{"formula": "melt-quenched amorphous InGaZnO4 (quench rate 270 K/ps)", "case": "O atom (bonded to 3 In and 1 Zn; 3.88 Å from the defect) at interstitial H (charge +1; as a hydroxyl; nearest metals Zn at 2.3 Å, In at 2.6 Å, Ga at 2.6 Å, Zn at 2.7 Å and In at 3.0 Å)", "xc": "HSE06 on r2SCAN geometries", "remark": "such values missed their lab check; a learned potential made the glass", "NQCC C_Q for ¹⁷O [MHz]": 3.27}